Simulation summary

Calculations on the O atom at the Cu/Ta2N coincidence interface with Cu(111) parallel to Ta-terminated trigonal Ta2N(0001) (most stable site, one solute atom per 0.72 nm², matched at 13:9 surface cells, rotated by 13.9°, Ta2N strained by -1.2% and -1.2%) with DFT (r2SCAN) (remark: an idealized interface, with no sites tried inside the Ta2N) yield a shortest O-Ta distance from the solute of 2.03 Å, a shortest O-Cu distance from the solute of 2.08 Å, a shortest O-N distance from the solute of 2.68 Å, a Bader charge of the oxygen solute of -1.31 e and a volume of the Voronoi polyhedron around the O solute of 10.2 Å3.